DFT results

crystal, space group, system, functional, remark, result
FeAuZn, P4/nmm, -, TASK, -, electronic DOS in a window of about ±0.4 eV centered on the Fermi energy 0.427 states/eV per atom; near-EF spin polarization -42.27 %; largest local magnetic moment (spin contribution) 2.949 μB
Y4AgZn(1 1 0), #123, 12.5 Å film, hybrid DFT (HSE06), -, theoretical bandgap energy 0.0 eV
KNaSmNbO5, P4/nmm, "(100) surface, 5.6 Å film", DFT (r2SCAN), doubtful: it includes the strain energy of another functional's geometry, surface energy per unit area 0.8 J m⁻²
BeHg2Te3, #36, -, DFT-PBEsol, -, B0 47 GPa
Sc5Sb4Se, #87, -, DFT (LDA), -, electronic DOS in a window of about ±0.4 eV centered on the Fermi energy 0.352 states/eV per atom
ordered Hf1.75Ti0.25Sn, #12, -, optB88-vdW, doubtful: it includes the strain energy of another functional's geometry, "energy of mixing ΔE_mix (reference states: Ti2Sn and Hf2Sn, both in space group P63/mmc) 21.29 meV/atom"
Co3NiCu3, Imm2, -, DFT-PBEsol, -, enthalpy of formation 0.1 eV per atom
IrAg2CuAl4, P3m1, "(11-20) surface, 4.2 Å film", DFT (LDA), doubtful: it includes the strain energy of another functional's geometry, surface energy per unit area 1.6 J m⁻²
Mg2SiO4, #36, "Na-on-Si substitution, 1 in 6", DFT (r2SCAN), -, largest local magnetic moment (spin contribution) 0.631 μB
Ta4Rh, I4/m, "(110) surface, 15.1 Å film", MACE-MPA-0 (machine-learned potential), -, surface energy per unit area 2.9 J m⁻²
FeRh4Si2(10-11), #166, 6.9 Å film, DFT-PBEsol, -, surface energy per unit area 2.2 J m⁻²
InGa2Al3Sb6, #6, "Zn-on-Ga substitution (site 1 of 2), 1 in 8", MACE-MPA-0+D3(BJ) (machine-learned potential), -, substitution energy E_sub 0.3 eV
Ga5Al7, #12, -, DFT-PBEsol, -, electronic DOS in a window of about ±0.4 eV centered on the Fermi energy 0.427 states/eV per atom
Ca2MgPd3As4, #115, "Au-on-Pd substitution (4-fold site), 1 in 12", optB88-vdW, doubtful: it includes the strain energy of another functional's geometry, substitution energy E_sub 0.4 eV
HfNbCoSi2, #12, -, BEEF-vdW, -, enthalpy of formation -0.7 eV per atom
ordered NiSe0.5S1.5, -, "neutral vacant Ni site (next to 6 S) in a sheet, 36-atom cell, from the pure elements", DFT (r2SCAN), -, defect formation energy 2.9 eV